compound  space group  theory  formation energy referenced to the I41md phases of BaPdTe and SrPdTe [meV/atom]
BaPd4Sr3Te4  C2, #5  HSE06  4.492